Computed values

Within HSE06 ΔSCF on r2SCAN+rVV10 geometries, a surface O atom (bonded to 2 Al, and to Si of the adsorbate; 0.1 Å above the adsorbate-free surface's top heavy atom; one of 2 alike) beside the adsorbed product of the step O-H* + O-Si(SiCl3)Cl2* → (O)2Si(SiCl3)Cl* + HCl (earlier: Si2Cl6 binds at O-H and loses Cl as HCl; SiCl3 = trichlorosilyl) on hydroxylated α-Al2O3(0001) surface with 15.3 bridging OH groups per nm² (coverage 0.73 per nm²) (remark: its lab check passed, but had no case like this; the product may have lower forms) is found to have a core-level O 1s binding energy (from the vacuum level of the adsorbate-free surface, calibrated to one measured line) of 534.98 eV and a core-level O 1s binding-energy shift (relative to the substrate's own line) of 0.83 eV.
The complex formed by hafnium-site tungsten and an interstitial hydrogen atom (W_Hf–H_i) in monoclinic HfO2 (net spin 2 μB at charge -1 and 1 μB at charge -2, in a metastable form at charge -1) was studied in HISS (remark: such values missed their lab check), where its vertical photoionization energy (electron release from charge -2) equals 2.57 eV.
Within DD-PBE0 on HSE06 geometries, S on O's site next to a vacancy of O in α-quartz SiO2 in P3221 (charge -1, spin 1/2, about C1 symmetry, nucleus: Si with 4 O at 1.58 to 1.62 Å, 5.18 Å from the atom with the most spin) (remark: a lower, rearranged state exists) is found to have a net spin on the atom (in its Voronoi cell) of 0.006 electrons.
Within r²SCAN, vacancy-mediated gallium diffusion in tetragonal MoSi2 in I4/mmm (on Si's site, paired with a vacancy of Si) is found to have a Bader charge of Ga (in the lowest state) of 0.18 e, a magnetic moment of Ga (in the lowest state) of 0 μB, a relaxation volume (in the lowest state) of 0.2 Å³, a shortest Ga-Si distance (in the lowest state) of 2.56 Å and a shortest Ga-Mo distance (in the lowest state) of 2.60 Å.
Within r2SCAN on HSE06 geometries, the complex formed by zirconium-site gallium and zirconium-site germanium (Ga_Zr–Ge_Zr) in m-ZrO2 (charge 0, spin 1/2, about C1 symmetry, nucleus: Ge with 6 O at 1.87 to 2.00 Å, part of the defect, 1.88 Å from the atom with the most spin) (remark: a lower, rearranged state exists; the isotropic part lacks core polarization) is found to have an isotropic ⁷³Ge hyperfine coupling a of 11.0 MHz and an axial ⁷³Ge hyperfine coupling b (A∥ = a + 2b) of 0.27 MHz.
A Zn atom (bonded to 4 O; 3.61 Å from the defect) (the higher in coupling of 2 such) at an O vacancy holding two H (charge +2; as one H on metal and a hydroxyl; the missing O was bonded to 3 In and 1 Zn; nearest metals In at 2.1 Å, In at 2.2 Å, Zn at 2.7 Å, In at 2.7 Å and Zn at 2.9 Å) in amorphous In-Ga-Zn oxide (In:Ga:Zn = 3:1:1) was studied in r²SCAN (remark: such values missed their lab check; a learned potential made the glass), where its quadrupole coupling C_Q of ⁶⁷Zn equals 14.0 MHz and its field-gradient asymmetry η equals 0.81.
The etch step Cl2(g) → Cl (on a further Ge) + Cl (on a further Si), with the surface's Ge-Si parted (the first reaction of Cl2 near the Si-Ge dimer bond of (*GeH)(*Si)2SiH) on Si0.5Ge0.5(100)-(2×1), with one H on each dimer atom (at a site with one Si that starts bonded to H at 1.49, Si at 2.35, Si at 2.36 and Ge at 2.46 Å, 1.22 nm² cell) was studied in HSE06-D3(BJ)//r2SCAN+rVV10 (remark: its k-points omit Γ, so the gap may be too wide; one random arrangement of the alloy), where its calculated gap of the thin slab with its surface states (before the step) equals 2.07 eV, its highest occupied level of the slab (before the step, relative to vacuum) equals -5.24 eV, its lowest unoccupied level of the slab (before the step, relative to vacuum) equals -3.17 eV, its calculated gap of the thin slab with its surface states (at the transition state) equals 1.27 eV and its calculated gap of the thin slab with its surface states (with the products adsorbed) equals 2.09 eV.
W transport along the coincidence interface of Mo(110) with β-Si3N4(0001) (matched at 15:2 surface cells, rotated by 19.5°, Si3N4 strained by 3.6% and 1.5%) was studied in RPBE (remark: the same calculation in r2SCAN missed its lab check; an idealized interface), where its migration barrier of the pair of substitutional W and a vacancy on Mo sites (along [-111]) equals 2.89 eV, its migration barrier of the pair of substitutional W and a vacancy on Mo sites (along [1-12]) equals 2.89 eV, its migration barrier of the W interstitial or interstitialcy (along [-111]) equals 4.06 eV and its migration barrier of the W interstitial or interstitialcy (along [1-12]) equals 4.06 eV.
A Zn atom (bonded to 4 O; 2.92 Å from the defect) at an O vacancy (charge +2; the missing O was bonded to 2 In and 2 Zn; nearest metals Zn at 2.3 Å, Zn at 2.4 Å, In at 2.4 Å, In at 2.7 Å and Zn at 2.9 Å) in amorphous indium zinc oxide with an atomic In:Zn ratio of 1:5 was studied in r²SCAN (remark: not checked against measurements; a learned potential made the glass; without the cell's charged background, about 0.2 eV higher per unit of positive charge; with the core hole its sign may differ), where its initial-state Zn 1s binding-energy shift (relative to its element's mean in the defect-free film) equals 0.09 eV and its initial-state Zn 1s binding-energy shift (relative to the same atom without the defect) equals 0.15 eV.
Aluminum-site platinum (Pt_Al) in wurtzite AlN (charge 0, spin 3/2, about C3v symmetry, nucleus: Al with 4 N at 1.89 to 1.91 Å, 5.02 Å from the atom with the most spin) was studied in HSE06 (remark: the isotropic part lacks core polarization), where its isotropic ²⁷Al hyperfine coupling a equals 2.56 MHz and its axial ²⁷Al hyperfine coupling b (A∥ = a + 2b) equals 0.43 MHz.
Within RPBE//r2SCAN+rVV10, the etch step *NH2 + *NH → *N + NH3(g) (NH3 forming from NH2 and a neighbouring NH; once the site has reacted with 3 HCl) on bare ZrN(100) surface (1.36 nm² cell) (remark: not checked against measurements; a higher saddle may lie on the way; its electronic state is in doubt; the initial surface may have a lower form; the saddle covers only a later part of the step; the saddle covers only part of the step) is found to have a reverse barrier (from the adsorbed products) of 1.39 eV.
a Mo vacancy near the interface of a-SiO2 on single-layer MoS2 (3.1 Å into the monolayer MoS2 from interface 1, at a site bonded to 6 S) was studied in HSE06+D3(BJ) (remark: one site in one model; a broken-symmetry spin state), where its net spin moment (charge state 0) equals 0.00 μB, its shortest distance across the vacancy, S-S (charge state 0) equals 2.02 Å and its largest Hirshfeld spin of one atom, on Mo (charge state 0) equals -0.52 μB.
Within HSE06 on r2SCAN geometries, an O atom (bonded to 3 Ga at 1.86 to 2.00 Å) in amorphous indium gallium oxide with an atomic In:Ga ratio of 1:2 (defect-free, quenched sample 5) (remark: such values missed their lab check; a learned potential made the glass) is found to have a quadrupole coupling C_Q of ¹⁷O of 4.23 MHz.
Within r2SCAN on r2SCAN+rVV10 geometries, a C atom (bonded to O and 2 C, and to Ir of the surface; C-O 1.44 Å, C-C 1.50 to 1.51 Å, C-surface Ir 2.18 Å; one of 2 alike) of intact adsorbed Ir(acac)3 on bare Ir(111) surface (coverage 0.63 per nm²) is found to have a Bader charge of C (ground state) of 0.39 e, a Bader charge of C (with the core hole, counting its charge) of -0.53 e, an adsorbate's gain of Bader electrons with the core hole (which overstates the charge transfer) of 0.92 and a range of the initial-state C 1s shifts over the like atoms (highest less lowest) of 0.10 eV.
Indium-site gold (Au_In) in bixbyite In2O3 (on the In site with 6 O neighbours at a mean 2.18 Å, net spin 1 μB at charge +1 and 0 μB at charge 0, in a metastable form at charge 0) was studied in r²SCAN (remark: one charge is never the lowest (negative U); this method missed its lab check), where its transition level above valence band (+1/0) equals 1.15 eV and its transition level below conduction band (+1/0) equals 0.51 eV.
a wurtzite Al0.67Sc0.33N(0001) capacitor with short-circuited Pt(111) electrodes (8 cation planes thick, ordered alloy with zigzag chains of the rarer cation, fcc Pt strained to fit the film, abrupt single-domain model, polarized from bottom to top, with one added N atom in the layer of cation plane 5 from the bottom, one per 55 Å², neutral cell) was studied in PBEsol with a finer k-mesh on r2SCAN+rVV10 geometries (remark: not checked against measurements), where its formation energy of the added N (relative to N2 at 0 K, uncorrected) equals 2.94 eV.
Within harmonic transition-state theory on rev-vdW-DF2, the formation of Mo(NH)(PF3)2* and PF3* from Mo(NH)(PF3)3* on the Mo/N-terminated (001) facet of β-phase Mo2N (remark: this method missed its lab check on barriers; only an estimate, as no saddle converged) is found to have a log10 of the forward rate constant in s⁻¹ (200 °C) of 13.0, a log10 of the forward rate constant in s⁻¹ (300 °C) of 13.0, a log10 of the forward rate constant in s⁻¹ (400 °C) of 12.9 and a log10 of the backward rate constant in s⁻¹ (300 °C, per site at unit coverages) of 12.6.
Within rev-vdW-DF2, the reaction MoO2F2* + Zn* → MoO2F* + ZnF* on Mo(110) precovered with 14.3 Zn per nm² (1.12 nm² cell) (remark: this method missed its lab check on clean surfaces' barriers; the clean surface's value is doubtful; the barrier may be too low, as DFT didn't follow the whole path; only an estimate, as no saddle converged) is found to have an energy of the transition state less that on the clean surface, both relative to the gas of 3.15 eV.
The reaction Al(NH2)2* + F* + NH3(g) → Al(NH2)3* + HF(g) at the added Al atom (originally bonded to 5 F) on α-AlF3(01-12) carrying one AlF3 adspecies (1.92 nm² cell) was studied in HSE06-D3(BJ)//r2SCAN+rVV10 (remark: not checked against measurements), where its reaction energy of the ligand's uptake equals 0.53 eV.
the reaction SiH3N(CH3)2* → N(CH3)2* + SiH3* on Co/Si-terminated CoSi(100) precovered with 0.6 iPr-dad per nm² (1.56 nm² cell, iPr-dad: 1,4-diisopropyl-1,4-diazabutadiene) was studied in optB88-vdW//rev-vdW-DF2 (remark: the same calculation in rev-vdW-DF2 missed its lab check on clean surfaces' barriers; only an estimate, as no saddle converged), where its energy of the transition state relative to the gas-phase reactant equals -0.91 eV.
Within r2SCAN-D4//ωB97X-D3(BJ), the EI channel yielding rearranged C5HF6O2⁺ and neutral Mg(OH) from gas-phase Mg(OH)(C5HF6O2), with 2 electrons outgoing (hfac: hexafluoroacetylacetonato) (remark: not checked against measurements) is found to have a thermochemical threshold energy at 0 K of 15.34 eV.
Within harmonic transition-state theory on optB88-vdW//rev-vdW-DF2, the reaction Ni(Me-amd)* → Ni(CH3NC(CH3)NCH2)* + H* on Al-terminated Ni2Al3(10-11) (Me-amd: N,N'-dimethylacetamidinate) (remark: the same calculation in rev-vdW-DF2 missed its lab check on barriers; the barrier may be too low, as DFT didn't follow the whole path) is found to have a log10 of the forward rate constant in s⁻¹ (200 °C) of 6.3, a log10 of the forward rate constant in s⁻¹ (300 °C) of 7.4, a log10 of the forward rate constant in s⁻¹ (400 °C) of 8.3 and a log10 of the backward rate constant in s⁻¹ (300 °C, per site at unit coverages) of 3.9.
Within r2SCAN+rVV10//rev-vdW-DF2, the reaction AlH(N(CH3)2)2* → Al(N(CH3)2)2* + H* on Al-terminated D023-ZrAl3(110) (remark: this method puts whole depositions too far uphill) is found to have a reaction energy (each species adsorbed separately) of 0.25 eV.
A Ti atom (in Br2Ti; bonded to 2 Br, and to 2 O of the surface) of the adsorbed product of the step O-H* + O-TiBr3* → (O)2TiBr2* + HBr (earlier: TiBr4 binds at O-H and loses Br as HBr) on hydroxylated anatase TiO2(001), with 4.7 terminal OH per nm² (coverage 0.78 per nm²) was studied in HSE06 ΔSCF on r2SCAN+rVV10 geometries (remark: not checked against measurements; the real surface's full reconstruction is left out; the product may have lower forms; less sure for a transition metal in a compound), where its core-level Ti 2p3/2 binding-energy shift (relative to Ti bonded to 4 Br in gaseous TiBr4) equals -1.11 eV.
Within HSE06, Tc on Ge's site in rutile GeO2 in P42/mnm (in its lowest form at each charge) (remark: the supercell may bias an open shell's anisotropy; not checked against measurements) is found to have a slope of the formation energy with tensile biaxial strain in the (001) plane (charge 0) of -71 meV/% and a slope of the formation energy with tensile strain under uniaxial stress along [100] (charge 0) of -20 meV/%.
An O atom (neighbours Ga at 1.86 Å (which has 4 O), Zn at 1.89 Å (4 O), In at 2.15 Å (6 O)) in non-crystalline In–Ga–Zn oxide with [In]:[Ga]:[Zn] = 2:1:3 (defect-free, quenched sample 6) was studied in LAK ΔSCF on r2SCAN geometries (remark: not checked against measurements; a learned potential made the glass), where its core-level O 1s binding-energy shift (relative to its element's mean in the defect-free film) equals 0.41 eV.
Within HSE06, the complex formed by lanthanum-site calcium and lanthanum-site calcium (Ca_La–Ca_La) in rhombohedral LaAlO3 (in its lowest form at each charge) (remark: not checked against measurements) is found to have a transition level above valence band (0/-1) of 0.73 eV.
The nearest metal to an H on metal at an O vacancy holding two H (charge +2) in amorphous In-Ga-Zn oxide (In:Ga:Zn = 1:3:6) was studied in LAK on r2SCAN geometries (remark: such values missed their lab check; a learned potential made the glass; some sites aren't minima in HSE06; some sites include a lasting rearrangement of the glass), where its size of the quadrupole coupling C_Q of ⁷¹Ga (mean over 6 sites where that is Ga) equals 18.7 MHz, its size of the quadrupole coupling C_Q of ⁷¹Ga (lowest of 6 sites where that is Ga) equals 11.0 MHz, its size of the quadrupole coupling C_Q of ⁷¹Ga (highest of 6 sites where that is Ga) equals 26.6 MHz and its scatter (1σ) of the size of the quadrupole coupling C_Q of ⁷¹Ga (over 6 sites where that is Ga) equals 5.1 MHz.
Within RPBE//rev-vdW-DF2, the reaction Si2Cl6* → 2 SiCl3* on Ni/Si-terminated NiSi(010) (axes b < a < c) (remark: a lower path, on which other bonds change too, may exist; DFT didn't follow the whole path; the reactant is unbound in this method, so this means little) is found to have an activation barrier from the adsorbed reactant of 0.84 eV.
Within r²SCAN, a Ga atom (bonded to 4 O; 3.52 Å from the defect) at an O vacancy holding one H (charge +1; as H on metal; the missing O was bonded to 2 Ga and 1 Zn; nearest metals Ga at 2.0 Å, Ga at 2.0 Å, Zn at 2.6 Å, Ga at 3.1 Å and Ga at 3.3 Å) in amorphous Ga-Zn oxide (Ga:Zn = 5:1) (remark: such values missed their lab check; a learned potential made the glass; the sign means little, as η is near 1) is found to have a quadrupole coupling C_Q of ⁷¹Ga of -9.6 MHz and a field-gradient asymmetry η of 0.96.
Within r2SCAN+rVV10, a parallel bilayer of WSi2N4 in AbBcBbA AbBcBbA stacking (under a vertical pressure of 4 GPa, sites lettered from the bottom, anions in capitals) (remark: not checked against measurements) is found to have an energy (enthalpy) relative to AbBcBbA BcCaCcB stacking of 145.03 meV per unit cell and an interlayer spacing between the facing atomic planes of 3.153 Å.
a cluster of 4 Ta atoms on the bare RuAl(110) surface (lowest form found, unreacted with the surface) was studied in RPBE (remark: the same calculation in r2SCAN+rVV10 missed its lab check), where its binding energy per atom against isolated adatoms (positive if bound) equals -0.04 eV, its energy to detach one atom as an isolated adatom equals 0.13 eV, its energy per atom relative to the bulk metal equals 0.80 eV, its binding energy per atom against free atoms (positive if bound) equals 6.68 eV and its energy to split into adsorbed clusters of 2 and 2 atoms equals 1.00 eV.